compound, symmetry, case, functional, hole effective mass (harmonic mean over directions) [m_e], strain energy per atom [meV per atom], average in-plane stress (σ_xx + σ_yy)/2 (tensile > 0) [GPa]
Kr, Fm-3m, +3% biaxial strain in the (111) plane, rVV10, 1.661, 1.577, 0.285